Calculated properties

1. Sr$_2$GeTe$_3$ [No. 164]: TPSS calculated smallest direct gap 1.030 eV
2. Zn$_4$Se$_2$STe [No. 6], (010)-plane biaxial strain: -1.5%: HSE06@PBE calculated smallest direct gap 1.890 eV